Simulation summary

Formula & Space group & System & Functional & Remark & Computed VBM–CBM gap [eV] \\
\hline
gadolinium scandium oxide (Gd3ScO) & Pm-3m, #221 & under biaxial strain of -2.4% in the (001) plane & HISS & not the ground state & 0.00 \\
rhenium aluminum silicide (ReAlSi) & P4/nmm, #129 & - & DFT (LDA) & - & 0.37 \\
lanthanum tin oxide (La3SnO) & Pm-3m, #221 & under biaxial strain of -1.6% in the (001) plane & AM05 & - & 0.00 \\
calcium palladium rhodium phosphide (CaPdRhP2) & I-4m2, #119 & - & DFT-HSE06 & - & 0.00 \\